PbAs2O6 (P-31m); DFT (r2SCAN); calculated density 6.57 g/cc; energy above the convex hull of competing phases -67 meV/atom; E_coh per atom 4.24 eV atom⁻¹; vs experiment: density 6.42 g/cm³ (288 K)
Rh3Ni2O8 (R-3m); r²SCAN+U; calculated density 6.09 g/cc; energy above the convex hull of competing phases 182 meV/atom; DOS(E_F) 0.40 per eV per atom